DFT results

* SnCd₂Se₃S (Cc): PBEsol E − E(P1 ordering) 70.14 meV per atom
* Ba₂SiGeTe₆ (P1̄), ordering with P1̄ symmetry, 0% of pairs unlike: PBEsol E − E(P1 ordering) -1.117 meV per atom